Calculated properties

[optB88-vdW] Mg2CdHg4Se7 (space group R3m) (remark: doubtful: it includes the strain energy of another functional's geometry): formation energy = -0.5 eV/atom
[DFT (PBEsol)] ordered ZnS0.5Te0.5 (space group P3m1, No. 156): lowest optical phonon at the zone centre (negative if imaginary) = 34.43 cm⁻¹
[evGW0@PBEsol] sinoite (disilicon dinitride oxide), -0.8% (100) biaxial strain: calculated smallest direct gap = 7.347 eV
[vdW-DF3-opt2] ordered CGe3.5Si1.5 (space group P3m1, No. 156): density of states within about 0.4 eV of the Fermi level = 0.148 states/eV per atom
[PBEsol+DMFT] Pt7Ni2 (space group P-31m, No. 162), at 7.5 GPa: largest lasting moment of a d shell in the paramagnet = 0.509 μB, largest instantaneous moment of a d shell = 1.058 μB, mass enhancement of the quasiparticles = 1.543
[DFT (PBEsol)] LuO3 (space group Cmcm, No. 63): density of states within about 0.2 eV of the Fermi level = 1.105 states/eV per atom
[AM05] Ba2ScO3Cl (space group P4/nmm, No. 129): volume = 18 Å³/atom
[DFT (PBEsol)] Ti3Cu2 (space group I4/mmm, No. 139): calculated band gap = 0.0 eV
[HSE06 hybrid DFT] Ta2Au (space group Fmmm, No. 69), at the lattice parameters of Ta2Pd: calculated band gap = 0.0 eV
[r2SCAN+D3(BJ)] ZrSn2Se6 (space group P-3m1), on the lattice of ZrPt2Se6 (remark: without LO-TO splitting): highest zone-center phonon frequency = 276 cm-1
[r2SCAN meta-GGA] LaNiGa5 (space group P4/mmm) (remark: without LO-TO splitting): highest zone-center phonon frequency = 219 cm-1
[r2SCAN meta-GGA] MnAlSi (space group P4/nmm, No. 129): lattice constant a = 3.781 Å, lattice constant c = 5.848 Å, density = 4.370 g/cm³, mean distance to the nearest neighbour = 2.457 Å, mean distance from Si to its 9 nearest neighbours = 2.557 Å